Computed values

MoCoSr2O6 in Fm-3m, No. 225, 2 GPa | PBEsol (remark: doubtful) | lattice parameter along the a axis 7.786 Å | mass density 5.996 g/cm^3 | mean distance d_avg of the 6 nearest atoms from the Co site 1.981 Å
Sb2STe2, 2D form | PBE+D3 | minimum optical phonon frequency ω_min at the Γ point (imaginary modes negative) 43.54 cm-1
Ta3SbO10 in P4mm, No. 99 | PBEsol | electron effective mass 0.90 m0
NiCo3Si8 in Pm-3m, No. 221, 4 GPa | GFN1-xTB (tight binding) | atomic volume 13.5 A^3/atom
α-GeTe in R3m, No. 160, uniaxial [0001] strain of +1.2% | RPBE | minimum optical phonon frequency ω_min at the Γ point (imaginary modes negative) 106.9 cm-1
Al2In3Sc2N7 in R3m, No. 160 | r²SCAN | electron effective mass 0.58 m0
Li3LaPAs in P3m1 | PBE | elastic Debye temperature θD 401.7 K
Ag3LiCl4 in P-43m, No. 215, -3% equibiaxial strain in (001) | r²SCAN | atomic volume 24.7 A^3/atom